We ran GGA-PBEsol on monoclinic AgCuGa₂Te₃Se (#7) and found that its E_form is -0.24 eV/atom.
We ran MS-PBEl on orthorhombic ordered Sr₀.₅Ca₀.₅Lu₂O₄ (#38) (remark: doubtful: it includes the strain energy of another functional's geometry) and found that its E_form is -3.27 eV/atom.